Calculated properties

MoCl5 adsorbed on the Si-terminated (110) face of Mo3Si after preadsorption of 5.9 CH3 species per nm², 1.35 nm² surface supercell by optB88-vdW//rev-vdW-DF2 (remark: the same calculation in rev-vdW-DF2 missed its lab check on clean surfaces; the layer rearranges into a higher form than its reference, and a lower one may exist; it may split as it lands) → change in adsorption energy from the clean surface (positive if weaker) 1.32 eV
Ni(iPr-dad)2 adsorbed on Ni/Si-terminated NiSi(111) precovered with 3.9 Cl per nm², 1.54 nm² cell, iPr-dad: 1,4-diisopropyl-1,4-diazabutadiene by optB88-vdW//rev-vdW-DF2 (remark: the same calculation in rev-vdW-DF2 missed its lab check on clean surfaces; includes a transfer of charge that depends on the cell, and is probably overstated; the search may have missed a lower arrangement of the layer; it binds differently on the clean surface) → change in adsorption energy from the clean surface (positive if weaker) 0.31 eV
Si2H6 adsorbate on RuSi(110) in the CsCl structure, terminated by both Ru and Si, carrying 14.4 preadsorbed Si per nm², 0.97 nm² surface supercell by r2SCAN+rVV10//rev-vdW-DF2 (remark: the same calculation in rev-vdW-DF2 missed its lab check on clean surfaces; an adsorbate has partly split; it may split as it lands; it binds differently on the clean surface) → change in adsorption energy from the clean surface (positive if weaker) 2.79 eV
atomic H adsorbed on Ru(10-15) precovered with 2.4 Me-amd per nm², 1.69 nm² cell, Me-amd: N,N'-dimethylacetamidinate by rev-vdW-DF2 (remark: this method missed its lab check on clean surfaces; the clean surface's cell may differ in width) → change in adsorption energy from the clean surface (positive if weaker) 0.05 eV
HCOOH adsorbed on (211)-oriented iridium after prior adsorption of 1.6 C₅H₅ groups per nm², 1.82 nm² surface supercell by optB88-vdW//rev-vdW-DF2 (remark: the same calculation in rev-vdW-DF2 missed its lab check on clean surfaces; the clean surface's cell may differ in width) → change in adsorption energy from the clean surface (positive if weaker) 0.04 eV
HI adsorbed on Rh(111) with an Cl precoverage of 6.0 nm⁻², 1.01 nm² surface supercell by optB88-vdW//rev-vdW-DF2 (remark: the same calculation in rev-vdW-DF2 missed its lab check on clean surfaces; an adsorbed state may be short-lived) → change in adsorption energy from the clean surface (positive if weaker) -0.07 eV
MoCp2Cl2 adsorbed on Mo(110) precovered with 5.7 CH3 per nm², 1.75 nm² surface supercell by optB88-vdW//rev-vdW-DF2 (remark: the same calculation in rev-vdW-DF2 missed its lab check on clean surfaces; an adsorbed state may be short-lived; it may split as it lands) → change in adsorption energy from the clean surface (positive if weaker) 1.90 eV
CoCp(CO)2 adsorbed on Si-terminated CoSi2(111) precovered with 6.1 I per nm², 1.49 nm² surface supercell by rev-vdW-DF2 (remark: this method missed its lab check on clean surfaces; the search may have missed a lower arrangement of the layer; it binds differently on the clean surface) → change in adsorption energy from the clean surface (positive if weaker) 0.80 eV
atomic I on Co/Si-terminated CoSi(100) precovered with 1.9 cyclopentadienyl (Cp) groups per nm², 1.56 nm² surface supercell by optB88-vdW//rev-vdW-DF2 (remark: the same calculation in rev-vdW-DF2 missed its lab check on clean surfaces; the clean surface's cell may differ in width) → change in adsorption energy from the clean surface (positive if weaker) -0.13 eV
SiH3SiH2SiH2 on the Si-terminated (111) surface of NiSi2 precovered with 8.7 Cl/nm², 1.15 nm² surface supercell by RPBE//rev-vdW-DF2 (remark: the same calculation in rev-vdW-DF2 missed its lab check on clean surfaces; the surface itself rearranges; the layer rearranges into a higher form than its reference, and a lower one may exist; an adsorbed state may be short-lived) → change in adsorption energy from the clean surface (positive if weaker) 2.01 eV
Al(CH3)2Cl adsorbed on Al-terminated Al3Ti(110) precovered with 17.1 Al per nm², 1.4 nm² cell by RPBE//rev-vdW-DF2 (remark: the same calculation in rev-vdW-DF2 missed its lab check on clean surfaces; an adsorbate has partly split; an adsorbed state may be short-lived) → change in adsorption energy from the clean surface (positive if weaker) -0.02 eV
NbF5 on the Si-terminated (10-12) surface of NbSi2 precovered with 7.8 Cl/nm², 1.53 nm² surface supercell by rev-vdW-DF2 (remark: this method missed its lab check on clean surfaces; the surface itself rearranges; the layer rearranges into a lower form than its reference; a ligand has nearly left the adsorbed molecule; the layer has a lower arrangement that the search missed; it binds differently on the clean surface) → change in adsorption energy from the clean surface (positive if weaker) 0.22 eV
H2O* on Al/Rh-terminated RhAl(110) precovered with 6.9 Al(CH3)/nm², 1.01 nm² surface supercell by RPBE//rev-vdW-DF2 (remark: the same calculation in rev-vdW-DF2 missed its lab check on clean surfaces; it binds differently on the clean surface) → change in adsorption energy from the clean surface (positive if weaker) 0.17 eV
SiH3N(CH3)2* on Si-terminated tetragonal WSi2(112) with Br* preadsorbed at 6.4 nm⁻², 1.24 nm² surface supercell by optB88-vdW//rev-vdW-DF2 (remark: the same calculation in rev-vdW-DF2 missed its lab check on clean surfaces; the surface itself rearranges; the layer has a lower arrangement that the search missed; it binds differently on the clean surface) → change in adsorption energy from the clean surface (positive if weaker) 0.76 eV
Si2H6 adsorbed on Si-terminated IrSi(011) (axes b < a < c) precovered with 2.5 CH2CHCH2 per nm², 1.57 nm² surface supercell by rev-vdW-DF2 (remark: this method missed its lab check on clean surfaces; it may split as it lands; an adsorbed state may be short-lived; it binds differently on the clean surface) → change in adsorption energy from the clean surface (positive if weaker) 0.10 eV
Al(CH3)2Cl adsorbed on Al/Ir-terminated IrAl(110) precovered with 7.8 CH3 per nm², 1.02 nm² cell by r2SCAN+rVV10//rev-vdW-DF2 (remark: the same calculation in rev-vdW-DF2 missed its lab check on clean surfaces; it binds differently on the clean surface) → change in adsorption energy from the clean surface (positive if weaker) 1.44 eV